First-principles data

europium hydride bromide(100) [P4/nmm, #129] (6.1 Å slab) was studied in HSE06, where its net magnetic moment μ equals 2.33 Bohr magnetons per atom.
A neutral Mg vacancy (site 1 of 2) in Mg2Cu [Fddd] (36-atom cell) was studied in r2SCAN, where its electronic DOS in a window of about ±0.4 eV centered on the Fermi energy equals 0.307 states/eV per atom.
Within r2SCAN, Cr2Pd2AgAu3 [Fmmm] is found to have a net magnetic moment μ of 1.07 Bohr magnetons per atom.
A substitutional zirconium impurity at the hafnium site (Zr_Hf) in Hf2NiAl3 [P63/mmc, #194] (1 in every 12 substituted) was studied in HSE06, where its substitution energy equals -0.18 eV.